1. CrNi₄ (No. 87): MEAM (force field) bulk modulus 187 GPa
2. Hg₃SSe₂ (No. 156): r2SCAN+D3(BJ)-ATM volume 28.0 Å³ per atom
3. Rb₂BaSn₂Te₄ (No. 12), in the unit cell of Cs₂BaSn₂Te₄: PBEsol lowest optical phonon at the zone centre (negative if imaginary) 34.07 cm⁻¹
4. NaKCd2As2 (P4mm): r²SCAN formation energy -0.50 eV per atom
5. ordered Si₀.₅Ge₀.₅ (No. 166), +0.75% (0001) biaxial strain: r²SCAN lattice constant a 3.953 Å, lattice constant c 19.17 Å, density 3.867 g/cm³, mean distance to the nearest neighbour 2.401 Å, shortest distance from Ge to its first shell of neighbours 2.403 Å, longest distance from Ge to its first shell of neighbours 2.435 Å
6. ordered Sc₀.₂₅Al₀.₇₅N (No. 156), +1% (0001) biaxial strain: r²SCAN calculated band gap 3.43 eV
7. InAl₇N₅AsP₂ (No. 6): TM formation energy -0.63 eV per atom
8. IrRu (No. 166): SCAN formation energy -0.04 eV per atom
9. Ba₂TiMnO₆ (No. 225): HISS (remark: not the ground state) magnetic moment 0.30 μB per atom
10. MgSc₂O₄ (No. 63): r²SCAN hole mass (harmonic mean over directions) 1.095 m_e
11. Cs₂Na₂OIBr (No. 107): GW (G0W0 from PBEsol) calculated smallest direct gap 2.917 eV
12. RbCsAg₃AuP₂ (No. 8): HISS+SOC calculated band gap 1.60 eV
13. ordered Sc₀.₈In₀.₂N (No. 87): PBEsol volume 11.4 Å³ per atom
14. BaSrAgBi (No. 216), at a pressure of 6 GPa: r²SCAN lattice constant a 7.859 Å, density 7.415 g/cm³, mean distance to the nearest neighbour 3.403 Å, shortest distance from Ba to its first shell of neighbours 3.403 Å, longest distance from Ba to its first shell of neighbours 3.403 Å, change in volume -13.07 %
15. GaAl2P3 (I-4m2), -1% biaxial strain in the (001) plane: GFN1-xTB (tight binding) energy relative to the unstrained cell 1.404 meV/atom, mean in-plane stress, positive in tension -1.060 GPa
16. RbAgTiF₆ (No. 149): BEEF-vdW elastic constant C33 17.91 GPa, elastic constant C44 8.93 GPa, Poisson's ratio (Hill average) 0.345, longitudinal speed of sound in a polycrystal 3.034 km/s, transverse speed of sound in a polycrystal 1.478 km/s, elastic Debye temperature 182.2 K
17. NaKPdC₂ (No. 156): mBJ (remark: doubtful) hole mass (harmonic mean over directions) 0.854 m_e
18. strontium peroxide (No. 15): LDA formation energy -2.30 eV per atom; vs experimental value: SrO2 (I4/mmm): formation enthalpy -633.4 kJ/mol, or -2.188 eV/atom (298 K)
19. MgLi₂SiTe₄ (No. 121): r²SCAN volume 30.4 Å³ per atom
20. Fe₂Pd₅Pt (No. 139): rVV10 density of states within about 0.4 eV of the Fermi level 1.061 states/eV per atom, spin polarisation near the Fermi level -49.89 %, largest spin moment on one atom 3.187 μB
21. Pt2Mo-type MoNi₂ (No. 71): LAK density of states within about 0.2 eV of the Fermi level 0.666 states/eV per atom, mean Fermi velocity 4.072 10⁵ m/s
22. HfNb₃Zn₄ (No. 139): SCAN density of states within about 0.2 eV of the Fermi level 0.515 states/eV per atom
23. zirconium germanate (No. 109): MS1 hole mass (harmonic mean over directions) 1.787 m_e
24. Mg6TeS4Se (Cm): PBEsol bulk modulus 51 GPa
25. Ta5NbSi2 (P-4m2): HSE06 calculated band gap 0.00 eV
26. Ga₆NP₄As (No. 146): PBEsol hole mass (harmonic mean over directions) 0.351 m_e, shear modulus (Hill average) 54.28 GPa, Young's modulus (Hill average) 135.7 GPa, elastic constant C11 170.1 GPa, elastic constant C12 58.83 GPa, elastic constant C13 38.66 GPa
27. AlB₄P₄Sb (No. 82): r²SCAN calculated band gap 1.30 eV
28. AuNO₃ (No. 167): HSE06 calculated smallest direct gap 1.660 eV
29. La₂YRu₃Si₆ (No. 12): PET-OMat-S (machine-learned potential) elastic Debye temperature 279.3 K
30. TiRuNiAl (No. 216): HSE06 density of states within about 0.2 eV of the Fermi level 0.587 states/eV per atom, mean Fermi velocity 4.172 10⁵ m/s
31. W₅Mo₄ (No. 139), -1% (100) biaxial strain: PBEsol calculated band gap 0.00 eV
32. Li2CdI4 (I-42m): r²SCAN volume 37.5 Å³ per atom